Crystal	Space group	Method	Result
Y2Cu(SO4)2(TeO3)2	P-1	r²SCAN	elastic tensor component C24 -0.6 GPa; elastic tensor component C25 -5.7 GPa; elastic tensor component C26 -1.8 GPa; elastic tensor component C34 -0.6 GPa; elastic tensor component C35 -3.9 GPa; elastic tensor component C36 12.3 GPa
monoclinic C4H14Cl2NO8Sm	#4	r2SCAN+rVV10	elastic tensor component C11 51.7 GPa; elastic tensor component C12 14.5 GPa; elastic tensor component C13 25.4 GPa; elastic tensor component C22 23.6 GPa; elastic tensor component C23 17.2 GPa; elastic tensor component C33 55.9 GPa
monoclinic CaYAuSe3	#11	r²SCAN	elastic tensor component C11 75.2 GPa; elastic tensor component C12 32.5 GPa; elastic tensor component C13 40.7 GPa; elastic tensor component C22 116 GPa; elastic tensor component C23 31.1 GPa; elastic tensor component C33 74.2 GPa
tetragonal Sc2RuPt	#123	r²SCAN	elastic tensor component C11 271 GPa; elastic tensor component C12 102 GPa; elastic tensor component C13 95.0 GPa; elastic tensor component C33 275 GPa; elastic tensor component C44 62.6 GPa; elastic tensor component C66 69.1 GPa